DFT results

InGaZnO4 [P2/m], Al on Ga's site next to N on O's site, Ga and Zn ordered in rows, charge +2, spin 1/2, on the O site with 2 Ga and 2 Zn at a mean 1.99 Å, about Cs symmetry, nucleus: In with 6 O at 2.13 to 2.23 Å, 3.02 Å from the atom with the most spin | HSE06 | NQCC of ¹¹⁵In 154 MHz | quadrupolar asymmetry parameter ηQ 0.44 | ∫(ρ↑ − ρ↓) dV over the atom's Voronoi cell -0.001 electrons | s contribution to the site's PAW-sphere spin magnetisation -0.001 electrons | PAW-sphere p spin population of the atom -0.002 electrons
bixbyite In2O3, Cu substituting for In, charge 0, spin 1, on the In site with 6 O at a mean 2.18 Å, about S6 symmetry, nucleus: In with 6 O at 2.14 to 2.23 Å, 6.36 Å from the atom with the most spin, mean of 6 alike | PBEsol on HSE06 geometries (remark: the sign means little, as η is near 1) | NQCC of ¹¹⁵In 99.9 MHz
monoclinic HfO2, In substituting for Hf, charge +1, spin 1, about C1 symmetry, nucleus: In with 7 O at 2.08 to 2.50 Å, part of the defect, 2.21 Å from the atom with the most spin | r2SCAN on HSE06 geometries (remark: a lower, rearranged state exists; the sign means little, as η is near 1) | NQCC of ¹¹⁵In 121 MHz